Bi2 In3 O8 [No. 12]
functional: DFT (r2SCAN)
remark: the magnetic order is undecided
maximum local magnetic moment: 0.10 Bohr magnetons
volume magnetization μ0M: 0.04 T
spin polarization ratio at the Fermi energy (absolute value): 18 %

iridium monoboride (IrB) [No. 63]
functional: DFT (r2SCAN)
ΔEf: -0.26 eV/atom

Mo2 Ti3 [No. 166]
functional: DFT (r2SCAN)
bulk modulus B0: 165 GPa

As6 Ru7 Ti4 (211) surface [No. 229]
functional: DFT (r2SCAN)
surface energy γ: 1.42 J m⁻²